First-principles data

Ti₂CN (010) [Cmmm], slab thickness = 4.2 Å | r2SCAN meta-GGA (remark: doubtful) | workfunction 3.12 eV
LuOs2Si2 [I4/mmm], (100) surface, 8.2 Å film | r2SCAN meta-GGA | workfunction 4.67 eV
Pt2Al3 [P-3m1], (10-10) surface, 3.6 Å film | vdW-DF-cx | workfunction 4.46 eV
TiTaNbC₃ (110) [I4mm], slab thickness = 6.6 Å | DFT (PBEsol) | workfunction 3.63 eV
MnP-type platinum monosilicide (001), slab thickness = 12.0 Å | DFT (PBE) | workfunction 4.71 eV; vs expt.: PtSi (Pnma): work function = 5.4 eV (300 K)
HfTa2NbC4 [C2/m], (010) surface, 4.8 Å film | DFT (PBEsol) | workfunction 4.00 eV
Hf2Zr2N3 [R3m], (11-20) surface, 8.0 Å film | DFT (PBE) | workfunction 3.39 eV
O3-sodium cobalt oxide (112̄0), slab thickness = 10.1 Å | DFT (PBEsol) | workfunction 3.28 eV
VNi₂, thin film exposing the (001) face, about 8 Å thick, with platinum in place of the outermost nickel | r2SCAN meta-GGA | workfunction 5.16 eV
LiPd (112̄0) [P6̄m2], slab thickness = 9.6 Å | r2SCAN meta-GGA | workfunction 3.39 eV
CuZnAl₄ (100) [I422], slab thickness = 9.1 Å | DFT (PBEsol) | workfunction 4.26 eV
D0c Pt₃Al (101), slab thickness = 6.7 Å | DFT (PBEsol) | workfunction 5.25 eV
Si₂CGe (112̄0) [P3m1], slab thickness = 5.2 Å | PBE+D3(BJ) | workfunction 4.69 eV
ordered TaAs₀.₅P₀.₅ (010) [Imm2], slab thickness = 5.1 Å | DFT (PBE) | workfunction 4.51 eV
Ni, (10-10) film, about 9 Å thick, with Pt for the outermost Ni | revPBE | workfunction 5.30 eV
niobium diarsenide (100) [C2/m], slab thickness = 8.2 Å | DFT (PBE) | workfunction 4.60 eV